First-principles data

MoB2S4 (R3m), temperature: 300 | HSE06+D3 | average lattice thermal conductivity without isotope scattering at 300 K from the Boltzmann transport equation using HSE06: 125.66 W m⁻¹ K⁻¹ | relative contribution of four-phonon processes to the scattering of heat-carrying modes at 300 K, from the Boltzmann transport equation with HSE06: 2.0 % | MFP below which phonons contribute 50% of κ_lat at 300 K (HSE06, BTE): 208.8 nm
Ge₃MgTe₄ (No. 221) | r2SCAN+rVV10 | formation energy: -0.27 eV atom⁻¹
Ba₂Ge₃N₄Sr₄ (No. 68) | r²SCAN | mean atomic volume: 25.6 Å³/atom
Li2TiO2 (P3m1) | r²SCAN | shear modulus G: 30 GPa | elastic modulus (E): 78 GPa